Task: estimate the HISS result for missing O atom with F added, near the boundary of amorphous SiO2 on amorphous InGaZnO4 (6.3 Å into the amorphous InGaZnO4 from interface 2) (remark: one site in one model; shallow levels aren't counted).
Answer: stable charge state across the a-InGaZnO4 band gap 1 e

Q: What does HSE06 give for missing O atom with F added, near the boundary of amorphous Al2O3 on amorphous InGaZnO4 (0.7 Å into the amorphous InGaZnO4 from interface 2) (remark: one site in one model; shallow levels aren't counted)?
A: The stable charge state across the a-InGaZnO4 band gap is 1 e.

Task: estimate the HISS result for H interstitial near the amorphous HfO2/amorphous InGaZnO4 interface (5.6 Å into the amorphous HfO2 from interface 2, bonded to 1 O at charge +1, bonded to 2 Hf at charge -1) (remark: one site in one model; shallow levels aren't counted).
Answer: stable charge state across the a-InGaZnO4 band gap 1 e